[GGA-PBEsol] tetragonal Pb3RhLa in I4mm: DOS near EF (about ±0.2 eV) = 0.389 states/eV per atom, arithmetic mean of the Voigt and Reuss shear moduli = 9.68 GPa, VRH Young's modulus = 27.76 GPa, C11 = 112.7 GPa, C12 = 41.57 GPa, C13 = 56.71 GPa
[vdW-DF-cx] orthorhombic ordered Ta1.5Nb2.5Au in Amm2: DOS near EF (about ±0.2 eV) = 0.933 states/eV per atom
[GGA-PBEsol] hexagonal GaCu2Zr in P63/mmc (remark: without LO-TO splitting): maximum zone-center phonon frequency (no LO-TO splitting) = 231 1/cm
[vdW-DF-cx] LaPtAsO6 in P312: hole effective mass mh* harmonically averaged over directions = 2.293 m_e
[rVV10] tetragonal CoNiS2 in P-4m2 (remark: not the ground state): total magnetic moment per atom = 0.27 μB per atom
[HSE06] orthorhombic Pt4MoNb in Pmmm: lowest zone-center optical phonon frequency (negative if imaginary) = 76.62 1/cm
[GGA-PBEsol] tetragonal Sc2Sr3O6 in I4/mmm: formation enthalpy = -3.20 eV atom⁻¹
[r²SCAN] HfSi5Mo2Ru4 in I4/mmm: density = 9.338 g cm⁻³, mean nearest-neighbour distance = 2.562 angstrom, a = 4.213 angstrom, lattice constant c = 18.33 angstrom, average nearest-neighbor distance at the 8-coordinate Hf site = 2.661 angstrom
[GGA-PBEsol] Zr4ZnC2Sb in P-6m2, on the lattice of Zr4SnC2Sb: mean nearest-neighbour distance = 2.488 angstrom, average nearest-neighbor distance at the 12-coordinate Zn site = 3.193 angstrom
[r²SCAN] tetragonal ordered CdSe0.5Te0.5 in P-4m2, uniaxial strain ∥ [001]: -2.25%: mean atomic volume = 31.8 Å³ per atom
[GGA-PBEsol] tetragonal Al5Ni4Ta in P4/mmm: electron-phonon resistivity at 300 K = 13.8 micro-ohm cm
[HSE06] trigonal Zn3Cd3SeTe5 in P3m1, under 1.5 GPa: calculated Eg^dir = 1.190 eV